First-principles data

L12 NbZn3 (space group Pm-3m) | SevenNet-l3i5 (machine-learned potential) | formation energy: -0.17 eV/atom
ScTeCl, two-dimensional (2D) nanosheet | DFT-LDA | lowest optical phonon at the zone centre (negative if imaginary): 32.07 cm⁻¹
InGa₂P₃ (space group #36), +2% uniaxial strain along [100] | GFN1-xTB (tight binding) | volume: 23.6 Å³/atom
InSbSe₂Te (space group #160), -2% biaxial strain in the (0001) plane | PBE+D3(BJ) | lattice constant a: 4.039 Å | lattice constant c: 28.69 Å | density: 6.419 g/cm³ | mean distance to the nearest neighbour: 2.835 Å | shortest distance from Se to its first shell of neighbours: 2.794 Å | longest distance from Se to its first shell of neighbours: 2.994 Å
RuNi (space group #123), +1.5% shear strain between [001] and [100] | PET-OMAD-S (machine-learned potential) | lowest optical phonon at the zone centre (negative if imaginary): 193.4 cm⁻¹
AgIn₂ (space group #160), -1.5% uniaxial strain along [11-20] | GGA-PBE | density of states within about 0.2 eV of the Fermi level: 0.426 states/eV per atom | uniaxial stress, positive in tension: -0.073 GPa
TiNbWN₃ (space group #6) | r²SCAN | density: 9.929 g/cm³ | mean distance to the nearest neighbour: 2.159 Å | lattice constant a: 5.753 Å | lattice constant b: 2.892 Å | lattice constant c: 7.542 Å | β of the conventional cell: 102.3 °
zirconium disulfide (ZrS₂), two-dimensional (2D) nanosheet | HSE06@PBE | computed band gap: 2.00 eV
InGaScAlO6 (space group Cm), at 7.5 GPa | GGA-PBE | longest distance from O to its first shell of neighbours: 2.185 Å | change in volume: -5.349 %
K₂TaNbO₆ (space group #123) | GGA-PBE (remark: doubtful) | mean electron effective mass: 0.39 m_e
Si₃C₂Ge (space group #119) | DFT-LDA | formation energy: 0.17 eV/atom
Ge4S3Se5 (space group C2), +1% biaxial strain in the (001) plane | SevenNet-l3i5 (machine-learned potential) | volume: 28.4 Å³/atom
Pb₃Si (space group #160) | PET-MAD-S 1.6 (machine-learned potential) | lowest optical phonon at the zone centre (negative if imaginary): 24.31 cm⁻¹
CdI2-type vanadium ditelluride, +3% uniaxial strain along [0001], other dimensions held | PBE+D3(BJ) | density of states within about 0.2 eV of the Fermi level: 0.669 states/eV per atom | mean Fermi velocity: 3.152 10⁵ m/s | spin polarisation near the Fermi level: 6.15 % | largest spin moment on one atom: 0.795 μB | energy relative to the unstrained cell: 2.580 meV/atom | uniaxial stress, positive in tension: 1.220 GPa
arsenic sulfoiodide (AsSI) (space group #62) | rev-vdW-DF2 | computed band gap: 1.22 eV
WMoSTe3 (space group P3m1), +2% uniaxial strain along [11-20] | HSEsol | computed band gap: 0.74 eV
MgInAlO4 (space group R3m) | SevenNet-0 (machine-learned potential) (remark: without LO-TO splitting) | highest zone-center phonon frequency: 669 cm-1
Zn₄S₃Te (space group #8), at 4 GPa | GGA-PBEsol | mean electron effective mass: 0.17 m_e
SnGe (space group Imm2), -0.5% biaxial strain in the (001) plane | GGA-PBE | density of states within about 0.2 eV of the Fermi level: 0.054 states/eV per atom | energy relative to the unstrained cell: 0.457 meV/atom | mean in-plane stress, positive in tension: -0.406 GPa
TiSSe, two-dimensional (2D) nanosheet, +1.2% uniaxial strain in its plane, at right angles to a shortest lattice vector | revPBE (remark: doubtful) | density of states within about 0.2 eV of the Fermi level: 0.144 states/eV per atom
Pt₂CuAl (space group #123), +2.4% uniaxial strain along [001] | EAM (force field) (remark: doubtful: it relaxed to a cell whose proportions differ from the given one's by over 8%; without LO-TO splitting) | highest zone-center phonon frequency: 297 cm-1
ZrReS₃Te (space group #156), on the lattice of MoReS3Te | GGA-PBE | density of states within about 0.2 eV of the Fermi level: 0.974 states/eV per atom
InBN₂ (space group #115) | PET-OMat-S (machine-learned potential) (remark: without LO-TO splitting) | highest zone-center phonon frequency: 869 cm-1
GaLuO₃ (space group #194) | GGA-PBEsol | volume: 12.9 Å³/atom